Simulation summary

a free-standing (101) film of 5 cation layers cut from tetragonal (P42/nmc) HfO2 (indexed on a 3.6 × 3.6 × 5.2 Å cell, with 3 HCl taken up on each face per 45 Å² cell) was studied in r²SCAN+rVV10 (remark: the same calculation in HSE06 missed its lab check; it may have no barrier to the lower form; some molecules are loosely bound and turn easily; sensitive to the arrangement of H; only metastable; the k-mesh can miss a band edge), where its ionisation potential from the bulk valence band maximum averaged over the two faces equals 8.52 eV.

Within r²SCAN-D4//ωB97X-D3(BJ), gaseous TaClBr⁺ (triplet, cation of: bromochlorotantalum) (remark: the singlet is spin-contaminated, so the true gap is probably about twice this) is found to have an electronic energy difference (singlet minus triplet) of 0.18 eV.

Within r²SCAN+rVV10, interstitial B inside the layer in free-standing monolayer 2H-WSe2 is found to have a most stable charge state for EF at midgap of 0.00 e.

A surface Co atom (bonded to 7 Si, and to Zr of the adsorbate; 0.6 Å below the adsorbate-free surface's top heavy atom; one of 3 alike) beside reacted ZrCl4 (split into Cl3Zr (on Co and Si) and Cl (on Co and Si)) on (111)-oriented CoSi2 with a bare surface ending in the atomic planes Si, Co, Si (θ = 0.91 nm⁻²) was studied in r²SCAN+rVV10 (remark: other products may be lower), where its Co-Si bond length (min) equals 2.26 angstrom, its longest Co–Si bond length equals 2.36 angstrom and its interatomic distance of the Co-Zr bond (substrate to adsorbate) equals 2.95 angstrom.

Within optB88-vdW//rev-vdW-DF2, WOCl3 in No. 136 (remark: not checked against measurements; has imaginary modes) is found to have a formation energy (from solid W and O₂ gas and Cl₂ gas) of -1.50 eV atom⁻¹.

A Mn substitutional on Si (MnSi) in 4H-SiC in No. 186 (4H polytype, charge -1, spin 2, on the quasi-cubic site of Si, about Cs symmetry, nucleus: C with 3 Si at 1.83 to 1.87 Å and 1 Mn at 2.01 Å, 2.01 Å from the atom with the most spin) was studied in r²SCAN on HSE06 geometries (remark: in a test radical the isotropic part was over 25% off the all-electron value), where its carbon-13 contact hyperfine coupling equals -7.46 MHz and its dipolar ¹³C hyperfine coupling constant T (A∥ = a_iso + 2T) equals -1.30 MHz.

Within r2SCAN, N on O's site in Cu2O in Pn-3m (charge -1, Td symmetry, atom: the defect's N, with 4 Cu as neighbours) is found to have an on-site force constant along the stiffest axis (all other atoms fixed) of 21.7 eV/Å², an on-site IFC (intermediate axis, other atoms fixed) of 21.7 eV/Å² and an on-site IFC (softest axis, other atoms fixed) of 21.5 eV/Å².

Randomly placed Os atoms on Al sites in OsAl in No. 221 (c = 6.1/100 per lattice site, or 12% relative to Al sites only, static ions, directional average) was studied in LDA + Kubo-Greenwood on PBEsol geometries (remark: not checked against measurements; run without spin, though such a defect may be magnetic; spin-orbit coupling, which is left out, would probably raise it), where its residual resistivity ρ0 equals 50.3 micro-ohm cm and its specific residual resistivity of the defects ρ0/c equals 8.2 μΩ cm per % of sites.